First-principles data

* reaction Ru(Me-amd)2(CO)2(g) + 4 (CH3)2NNH2(g) → Ru(s) + 4 CH3NCH2(g) + 8 HCN(g) + 2 CO(g) + 11 H2(g), Me-amd: N,N'-dimethylacetamidinate: optB88-vdW//rev-vdW-DF2 (remark: this method missed its lab check, putting depositions too far uphill) ZPE-uncorrected reaction energy (electronic energies only) 16.04 eV, free energy change of the reaction at 200 °C, 1 bar of each gas -0.79 eV, free energy change of the reaction at 300 °C, 1 bar of each gas -3.61 eV, free energy change of the reaction at 400 °C, 1 bar of each gas -6.46 eV